Computed values

Task: estimate the r2SCAN+rVV10 result for the reaction O-H* + HfCl4 → O-HfCl3* + HCl at a full inhibitor layer of bis(dimethylamino)dimethylsilane (bound by SiMe2(NMe2)2 + H* → SiC4H12N* + C2H7N; 1.8 per nm²) on amorphous Al₂O₃ with 7.2 OH/nm² (1.11 nm² surface unit cell) (remark: not checked against measurements; a lower path may exist; from a constrained structure, not a true saddle; one patch of a glass that a learned potential made; the slab has a lower form; the top may be a constrained point on the way into the layer).
Answer: energy of the transition state with respect to the separated reactants -0.33 eV and increase in TS energy caused by the inhibitor, relative to the uninhibited surface, each at its best site 1.36 eV

Task: estimate the r2SCAN+rVV10 result for the reaction Si-C + HCl → Si-Cl + H-C of one molecule with one Si-C bond in hydrogenated amorphous silicon carbonitride (SiCN:H) with 39% H (modelled as Si36N22C28H54) (at one 1.87 Å bond picked as typical, with the attacked Si bonded to 1 N and 3 C, and the leaving C to 2 H and 2 Si at angles of 105°, 113° and 117° to the bond) (remark: barely checked against measurements; the glass is a bond-switching model; probably about 0.2 eV too low, to judge by coupled cluster on molecules; the highest of 2 saddles).
Answer: transition state energy ETS (referenced to the free gas and pristine glass) 1.79 eV and activation energy relative to the molecule's lowest-energy state next to the bond 2.16 eV

Q: What does rev-vdW-DF2//r2SCAN+rVV10 give for the reaction O-[C5H13O2Si]* + Mo(NtBu)2(NMe2)2 → O-Mo(NtBu)2(NMe2)* + [C5H13O2Si]NMe2 (Mo(NtBu)2(NMe2)2 = bis(tert-butylimido)bis(dimethylamido)molybdenum) at a full inhibitor layer of trimethoxy(propyl)silane (bound by Si(nPr)(OMe)3 + H* → SiC5H13O2* + CH4O; 2.8 per nm²), less one molecule per cell, on amorphous SiO₂ with 4.1 OH/nm² (1.45 nm² surface unit cell) (remark: not checked against measurements; an unconfirmed saddle; one patch of a glass that a learned potential made; the slab has a lower form)?
A: The energy of the transition state with respect to the separated reactants is 1.65 eV and the energy barrier with respect to the adsorbed state is 2.50 eV.

Task: estimate the HSE06-D3(BJ)//r2SCAN+rVV10 result for the reaction Ru(tmm)(CO)3 → Ru(tmm)(CO)2* + CO (Ru(tmm)(CO)3 = tricarbonyl(trimethylenemethane)ruthenium) at a full inhibitor layer of (dimethylamino)trimethylsilane (bound by SiMe3(NMe2) + H* → SiC3H9* + C2H7N; 3.4 per nm²) on amorphous InGaZnO₄ with 6.9 OH/nm² (1.16 nm² surface unit cell) (remark: not checked against measurements; a structure isn't fully relaxed; from a constrained structure, not a true saddle; one patch of a glass that a learned potential made; the slab has a lower form).
Answer: energy of the transition state with respect to the separated reactants 3.34 eV, energy barrier with respect to the adsorbed state 3.80 eV and increase in TS energy caused by the inhibitor, relative to the uninhibited surface, each at its best site 2.62 eV

Q: What does rev-vdW-DF2//r2SCAN+rVV10 give for the reaction Ru(EtCp)2 → C14H17Ru* + H* (by C-H scission; Ru(EtCp)2 = bis(ethylcyclopentadienyl)ruthenium) at a full inhibitor layer of 1,3-dimethylimidazol-2-ylidene (bound by IMe → C5H7N2* + ½ H2; 3.8 per nm²) on clean ruthenium (0001) surface (1.57 nm² surface unit cell) (remark: not checked against measurements; a higher saddle may lie on the way)?
A: The energy of the transition state with respect to the separated reactants is 2.46 eV, the energy barrier with respect to the adsorbed state is 3.06 eV and the increase in TS energy caused by the inhibitor, relative to the uninhibited surface, each at its best site is 4.30 eV.

Task: estimate the optB88-vdW//r2SCAN+rVV10 result for the reaction O-H* + Mo(NtBu)2(NMe2)2 → O-Mo(NtBu)(NHtBu)(NMe2)2* (Mo(NtBu)2(NMe2)2 = bis(tert-butylimido)bis(dimethylamido)molybdenum) on hydroxylated m-ZrO₂(-111), bridging OH coverage 4.5 nm⁻² (1.33 nm² surface unit cell) (remark: r2SCAN+rVV10 missed its lab check on barriers).
Answer: energy of the transition state with respect to the separated reactants -1.81 eV

Q: What does r2SCAN on r2SCAN+rVV10 geometries give for the reaction Si-C + HBr → Si-Br + H-C of one molecule with one Si-C bond in amorphous Si₂₈B₂₄N₅₄C₈H₁₀ cell representing SiBCN with 8 at.% H (attack on Si bonded to 3 N and 1 C, cleaving one 1.93 Å bond to C that carries 2 B and 2 Si, at 95°, 112° and 129° to that bond, site chosen for low TS energy) (remark: barely checked against measurements; the glass is a bond-switching model; this glass's gap and easiest reactions may be those of defects; probably about 0.2 eV too low, to judge by coupled cluster on molecules)?
A: The transition state energy ETS (referenced to the free gas and pristine glass) is 1.40 eV and the activation energy relative to the molecule's lowest-energy state next to the bond is 1.59 eV.

Task: estimate the r2SCAN+rVV10 result for the reaction O-H* + MoO2Cl2 → O-MoO2Cl* + HCl at a full inhibitor layer of aniline (bound by aniline + OH* → C6H6N* + H2O; 3.9 per nm²), less one molecule per cell, on amorphous Ta₂O₅ with 4.7 OH/nm² (1.27 nm² surface unit cell) (remark: not checked against measurements; one patch of a glass that a learned potential made; the slab has a lower form).
Answer: energy of the transition state with respect to the separated reactants 0.00 eV, energy barrier with respect to the adsorbed state 0.66 eV, increase in TS energy caused by the inhibitor, relative to the uninhibited surface, each at its best site 1.25 eV, energy of the adsorbed products relative to the separated reactants -0.57 eV and ΔE_rxn (separated reactants → separated products) -0.24 eV